Calculated properties

r2SCAN meta-GGA run on tetragonal Cs4TeS (P4/mmm) finished: mass density = 3.66 g/cm3, formation energy with respect to competing phases = 17 meV per atom, cohesive energy (E_coh) = 2.54 eV per atom
r2SCAN+DMFT at 600 K with a fixed double counting, paramagnetic run on tetragonal Co2NiPt (P4/mmm), double counting: fixed, bands: r2scan, kelvin: 600 finished: E_g (DMFT, paramagnetic) = 0.0 eV